Calculated properties

When Sr₄Sb₂O(1 0 0) surface [I4mm] (9.9 Å thick film) is calculated with AM05, the EA is 1.3 eV.
We ran LDA on a (001)-oriented film of HfCrP (hafnium chromium phosphide) (~8 Å thick) and found that its DOS near EF (about ±0.2 eV) is 0.777 states/eV per atom and its maximum atom-resolved spin moment is 0.000 Bohr magnetons.